Task: estimate the r2SCAN+rVV10 with HSE06 band edges result for H at an interstitial site in monoclinic AgBaScSe$_{3}$ [P2$_{1}$/m].
Answer: transition level (-/+) above E$_{v}$ 0.80 eV and transition level (-/+) below E$_{c}$ 0.62 eV

Task: estimate the hybrid DFT (HSE06) result for trigonal Al$_{3}$Cl$_{12}$Y(10-12) [P3$_{1}$12] (top layer Cl, then Cl and 2 Cl, from the bulk band edges).
Answer: electron affinity χ 3.30 eV

Q: What does DFT (r2SCAN) give for orthorhombic PdSbZr(210) [Pnma] (top layer Sb, then Zr)?
A: The directionally averaged tensile surface stress is 2.5 N/m.

Task: estimate the hybrid DFT (HSE06) result for Al on Zn's site in NaAgZnF4 [Imma].
Answer: donor level (0/+) above E$_{v}$ 3.58 eV and donor level (0/+) below E$_{c}$ 0.20 eV